Calculated properties

Cu₄Ag₅ (Fmm2), (010) surface, 5.9 Å thick layer; HSE06 (remark: doubtful: it includes the strain energy of another functional's geometry); surface energy 0.92 J/m^2
InNi₅Te (P4/mmm), point defect Ni_Te×, 28-atom supercell; TM; average DOS within approximately ±0.4 eV of the Fermi level 0.928 states/eV per atom; spin polarisation of the electronic states near the Fermi level -11.70 %; total magnetic moment per cell 1.333 Bohr magnetons; highest spin moment of any atom 0.568 Bohr magnetons
Rh3Cu7 (C2/m), (110) surface, 3.5 Å film; PBEsol; surface energy 2.20 J/m^2
Ca2SiO4 (C2/c), (001) surface, 11.9 Å film; HISS; calculated band gap 6.37 eV
La8P3NTe4 (R-3m), neutral P-on-Te antisite (site 2 of 2), 32-atom cell; HSE12s; average DOS within approximately ±0.4 eV of the Fermi level 0.321 states/eV per atom
Al₃Ga₄N₇ (Cm); r2SCAN+rVV10; E_form -1.11 eV per atom
YLu2TaO7 (Cmcm), neutral Y vacancy, 44-atom cell, from the pure elements; HSE06 (remark: doubtful: it includes the strain energy of another functional's geometry); defect formation energy 15.26 eV
SnMgCs₂S₄ (I4̄2m); PBEsol; C44 9.52 GPa; Poisson's ratio (Voigt–Reuss–Hill average) 0.277; longitudinal wave speed c_L in a polycrystal 3.247 km s⁻¹; polycrystalline shear wave velocity 1.805 km s⁻¹; Debye temperature (elastic) 195.0 K
InNbO4 (P2/c); TM; E_form -2.37 eV per atom
ordered PdGe₀.₅Si₀.₅ (P4mm); HISS; calculated band gap 0.00 eV
InIr (C2/m), (100) surface, 12.0 Å thick layer; HSE03; average DOS within approximately ±0.2 eV of the Fermi level 0.444 states/eV per atom
HfFeGe (P4/nmm), (001) surface, 18.7 Å film; N12 (remark: doubtful: it includes the strain energy of another functional's geometry); surface energy 1.27 J/m^2
AgAlTe2 (I-42d), Ru substituting for Ag, 1 in 8; PBEsol+DMFT; maximum long-time d-shell magnetic moment in the paramagnetic phase 2.513 Bohr magnetons; instantaneous d-shell moment (maximum over sites) 2.634 Bohr magnetons
SnZn₅Sc₆, film, in (010) orientation,, roughly 7 Å in thickness, a {110} face of the cubic parent, outermost scandium substituted with magnesium; HSE06; vacuum work function 3.99 eV
InCdPSe (R3m), (112̄0) surface, 6.3 Å thick layer; r2SCAN+D4; surface energy 0.66 J/m^2
TiS₂I₂, free-standing 2D crystal; r2SCAN; EA 5.08 eV
Ca2RhPt3Si4 (P-4m2), neutral Pt vacancy (4-fold site), 40-atom cell; SCAN+rVV10; average DOS within approximately ±0.4 eV of the Fermi level 0.386 states/eV per atom
Al₂NiTi, film, in (001) orientation,, approximately 12 Å thick, indexed in the ordered unit cell, with Cu on the outermost Al sites; LDA; vacuum work function 4.72 eV
Cu₄U₂As₅ (I4/mmm), (101) surface, 7.8 Å thick layer; PBEsol; vacuum work function 4.53 eV
BiCuAu₅ (P4/mmm), point defect Ag_Bi, sublattice concentration 1/4; HSE06 (remark: doubtful); substitutional energy 0.09 eV
Pt₃PdTi₄ (Fmm2); r2SCAN; density ρ 11.86 g cm⁻³; avg. NN distance r_NN 2.724 angstrom; unit-cell parameter a 5.534 angstrom; cell length b 9.210 angstrom; unit cell dimension c 9.702 angstrom; mean bond length at the Pt site for 12-fold coordination 2.795 angstrom
AuPtW (P4/nmm), (100) surface, 5.5 Å thick layer; r2SCAN+SOC; vacuum work function 4.98 eV
ZnCaSi (P6₃/mmc), (112̄0) surface, 4.2 Å thick layer; HSE06 (remark: doubtful: this k-mesh is coarse for a metal); EA 2.83 eV
fcc Ir (Fm-3m), Re substituting for Ir, 3.7% Re; MS-PBEl (remark: doubtful); average DOS within approximately ±0.4 eV of the Fermi level 0.785 states/eV per atom